First-principles data

When the reaction Ir(MeCp)(chd) → Ir(MeCp)* + chd* (Ir(MeCp)(chd) = (1,3-cyclohexadiene)(methylcyclopentadienyl)iridium) on bare Cu(111) surface (supercell area 0.88 nm², p_gas = 10 Pa) is calculated with transition-state theory on optB88-vdW//r2SCAN+rVV10 (remark: r2SCAN+rVV10 missed its lab check on sticking probabilities; a by-product's leaving isn't counted; the product can fall back, so it assumes a further step that takes 1 s; with estimated vibrations), the log10 of the net turnover frequency in s⁻¹ at 150 °C, neglecting competing reactions is -1.7, the log10 of the net turnover frequency in s⁻¹ at 250 °C, neglecting competing reactions is -2.0, the log10 of the net turnover frequency in s⁻¹ at 350 °C, neglecting competing reactions is -3.3 and the log10 of the net turnover frequency in s⁻¹ at 450 °C, neglecting competing reactions is -4.4.
We ran transition-state theory on HSE06-D3(BJ)//r2SCAN+rVV10 on the reaction O-H* + HfCpCl3 → O-HfCl3* + CpH (HfCpCl3 = trichloro(cyclopentadienyl)hafnium) at a full inhibitor layer of aniline (bound by aniline + OH* → C6H6N* + H2O; 4.2 per nm²) on amorphous HfO2 with 6.7 OH per nm² (1.19 nm² cell, gas at 10 Pa) (remark: not checked against measurements; a surface atom is drawn up, over an unknown barrier; from a constrained structure, not a true saddle; one patch of a glass that a learned potential made; the final products' energy is unknown; the inhibitors move aside, over an unknown barrier; with estimated vibrations) and found that its log10 of the net turnover frequency in s⁻¹ at 150 °C, neglecting competing reactions is -39.7, its log10 of the net turnover frequency in s⁻¹ at 250 °C, neglecting competing reactions is -32.5 and its log10 of the net turnover frequency in s⁻¹ at 350 °C, neglecting competing reactions is -27.5.
When the reaction C2H5S2* → C2H4S + S* + H* at a full inhibitor layer of 1,2-ethanedithiol (bound by ethanedithiol → C2H5S2* + ½ H2; 3.4 per nm²) on TiN(100) (clean surface) (supercell area of 1.78 nm²) is calculated with transition-state theory on optB88-vdW//r2SCAN+rVV10 (remark: r2SCAN+rVV10 missed its lab check on layers' densities and losses; faster ways of decomposing weren't searched; with estimated vibrations), the log10 of the net turnover frequency in s⁻¹ at 150 °C, neglecting competing reactions is -12.8, the log10 of the net turnover frequency in s⁻¹ at 250 °C, neglecting competing reactions is -7.3, the log10 of the net turnover frequency in s⁻¹ at 350 °C, neglecting competing reactions is -3.6 and the log10 of the net turnover frequency in s⁻¹ at 450 °C, neglecting competing reactions is -1.0.
We ran transition-state theory on rev-vdW-DF2//r2SCAN+rVV10 on the reaction HfCl4 → HfCl3* + Cl* at a full inhibitor layer of (tert-butyl)(dimethylamino)dimethylsilane (bound by SiMe2(tBu)(NMe2) → SiC8H20N* + ½ H2; 2.0 per nm²), less one molecule per cell, on bare W(110) surface (supercell area 1.48 nm², p_gas = 10 Pa) (remark: not checked against measurements; the product can fall back, so it assumes a further step that takes 1 s; with estimated vibrations) and found that its log10 of the net turnover frequency in s⁻¹ at 150 °C, neglecting competing reactions is -4.5, its log10 of the net turnover frequency in s⁻¹ at 250 °C, neglecting competing reactions is -3.6 and its log10 of the net turnover frequency in s⁻¹ at 350 °C, neglecting competing reactions is -2.9.